According to r2SCAN+rVV10 shifted to the HSE06 gap, Dy2GeI2 [P-3m1] has a long-wavelength refractive index of 3.40, a clamped-ion dielectric permittivity ε(∞) of 11.5, an optical constant n at 589 nm of 2.64, a birefringence Δn at long wavelengths of 0.865, an optical birefringence at 589 nm of 0.773 and a lowest photon energy with direct absorption coefficient α_dir ≥ 1 μm⁻¹ of 0.89 eV. At the r2SCAN+rVV10 shifted to the HSE06 gap level, Tl2MnTi2Se6 [C2/m] shows a long-wavelength refractive index of 3.72, a clamped-ion dielectric permittivity ε(∞) of 13.8, an optical constant n at 589 nm of 3.25, a birefringence Δn at long wavelengths of 0.307, an optical birefringence at 589 nm of 0.176 and a lowest photon energy with direct absorption coefficient α_dir ≥ 1 μm⁻¹ of 0.99 eV.